Computed values

Within r²SCAN, rhombohedral BaAgInTe2 (#160) is found to have a shear modulus of 13 GPa and a Young's modulus of 35 GPa.